Simulation summary

Compound & Case & Method & Remark & Nuclear quadrupole coupling constant C_Q of ⁷¹Ga [MHz] \\
\hline
amorphous InGaZnO4 (cooled at 3 K/ps) & Ga atom (bonded to 4 O; 3.61 Å from the defect) at interstitial H (charge +1; as a hydroxyl; nearest metals Zn at 2.4 Å, Zn at 2.5 Å, In at 2.6 Å, Ga at 2.9 Å and In at 3.0 Å) & LAK on r²SCAN geometries & such values missed their lab check; a learned potential made the glass; includes a lasting rearrangement of the glass & 17.9 \\